With GGA-PBEsol, we obtain for F5 Na1 O1 Rb2 Zr1 [I4mm, #107] a shear modulus (VRH average) of 24.55 GPa, a Young's modulus (Voigt–Reuss–Hill average) of 62.11 GPa, a second-order elastic constant C44 of 22.93 GPa, a polycrystalline shear wave velocity of 2.454 km s⁻¹ and a θD^el of 321.5 K.
With PET-OMat-S (machine-learned potential), we obtain for Co1 Ir1 Pd1 Y4 [P2/m, #10] a shear modulus (VRH average) of 28.79 GPa, a Young's modulus (Voigt–Reuss–Hill average) of 77.25 GPa, a max. Γ phonon freq. (computed cell) of 200.6 cm-1, an energy of mixing ΔE_mix (reference states: Y4Ir2Pd and Y4Co2Pd, both in space group R-3m) of 1.154 meV/atom, a VRH Poisson's ratio of 0.342 and a polycrystalline longitudinal elastic wave velocity vl of 3.997 km s⁻¹.
With GGA-PBEsol, we obtain for the Ge1 Mn1(10-10) surface [P6/mmm, #191] (7.2 Å film) a surface energy per unit area of 1.64 J/m².
Experiment gives undoped WO3 (P21/c) a band gap of 2.75 eV (crystalline). Calculations on Pt substituting for W in WO3 [Pm-3m] (25% Pt) with HSE yield a computed maximum gap around the Fermi energy of 1.943 eV, a computed energy of the lowest unoccupied state relative to the highest occupied state of 0.000 eV, a net spin magnetization integrated over the cell of 2 μ_B and a largest atomic spin magnetic moment of 0.599 μ_B.
With WC, we obtain for Lu substituting for Ba in Ba2LaRuO6 [R-3] (1 in 6) (remark: not the ground state; doubtful: it includes the strain energy of another functional's geometry) a substitution energy E_sub of -0.79 eV.
Calculations on ω-Ti with GGA-PBEsol yield a density of states N(E) averaged over approximately EF ± 0.4 eV of 1.147 states/eV per atom.
Calculations on an isolated sheet of P2 Si1 with N12 yield a valence band maximum below the vacuum level of 5.60 eV.
Calculations on S3 Te1 W2 [Cm, #8] with rVV10 yield a computed energy gap of 0.78 eV.
With r²SCAN, we obtain for a Fe_Ga center (site 2 of 2) in Al3 B1 Ga2 N6 [R3, #146] (1 in 8) a substitution energy E_sub of 1.60 eV.
With DFT-LDA, we obtain for Cu2 In1 Mn1 Se4 [I-42m, #121] a density of states N(E) averaged over approximately EF ± 0.4 eV of 0.370 states/eV per atom, a DOS spin polarization near EF of 65.42 % and a largest atomic spin magnetic moment of 4.153 μ_B.
Calculations on a Hg_i× center in F6 Hg1 Li1 Rb1 [P312, #149] (27-atom cell, from the pure elements) with optB88-vdW (remark: doubtful: it includes the strain energy of another functional's geometry) yield a formation energy E_f of -4.23 eV.
With AM05, we obtain for a Mo_Se× center (next to 2 Mo and 1 W) in a sheet of Mo2 Se6 W1 (27-atom cell, from the pure elements) (remark: doubtful: it includes the strain energy of another functional's geometry) a formation energy E_f of 5.38 eV.
With GAM, we obtain for Ga substituting for Ta in KTaO3 [Pm-3m] (1 in 8) a net spin magnetization integrated over the cell of 2 μ_B and a largest atomic spin magnetic moment of 0.152 μ_B.
With GGA-PBEsol, we obtain for the Nd1 P5(001) surface [P21/m, #11] (5.2 Å film) a DOS spin polarization near EF of 77.54 % and a largest atomic spin magnetic moment of 3.128 μ_B.
Calculations on a K_Na center in Ag1 F2 Na1 [P63/mmc, #194] (1 in 8) with GGA-PBEsol yield a median ħω of optical transitions of 8.542 eV.
With HSE, we obtain for the Pb3 S2 Se3 Sn2(11-20) surface [R3m, #160] (4.2 Å film) a mean NN distance of 2.706 Å, a slab thickness between the outermost nuclei of 2.208 Å and a shortest interatomic distance of 2.622 Å.
With GGA-PBEsol, we obtain for Ir substituting for Co (site 1 of 3) in Co6Pd [R-3m] (16.7% Ir) a density of states N(E) averaged over approximately EF ± 0.4 eV of 1.209 states/eV per atom, a DOS spin polarization near EF of -45.02 %, a net spin magnetization integrated over the cell of 9.003 μ_B and a largest atomic spin magnetic moment of 1.808 μ_B.
Calculations on the Cu1 Ni1 Rh1 Zn1(110) surface [F-43m, #216] (10.2 Å film) with HSE (remark: doubtful: the cells may be in different spin or electronic states, so their differences needn't come from the stated change) yield a density of states N(E) averaged over approximately EF ± 0.2 eV of 0.584 states/eV per atom.
With r²SCAN, we obtain for a V_Ti× center (next to 4 Au and 8 Ti) in Ag1 Au1 Ti4 [P4/mmm, #123] (24-atom cell) a mean radial displacement of the defect's first coordination shell (positive outward) of -0.040 Å and a largest host-atom relaxation distance of 0.094 Å.
Calculations on Ni3 Sc4 Sn1 [C2/m, #12] with r²SCAN yield a volume of 17.3 Å^3/atom.
Calculations on a Cl_S center (site 1 of 2) in 4Hb-TaS2 (1 in 24) with rVV10 yield a density of states N(E) averaged over approximately EF ± 0.4 eV of 0.570 states/eV per atom.
Calculations on the Cu1 Ga1 Zn3(110) surface [Cmcm, #63] (8.1 Å film) with DFT-LDA yield an electron work function of 4.51 eV.
With PBEsol0, we obtain for a neutral O vacancy (site 4 of 4) in Pb2HfTiO6 [Cm] (30-atom cell) a computed energy of the lowest unoccupied state relative to the highest occupied state of 2.217 eV.
With GGA-PBEsol, we obtain for the (101) surface of VW [P4/nmm] (8.2 Å film) a surface energy per unit area of 3.40 J/m².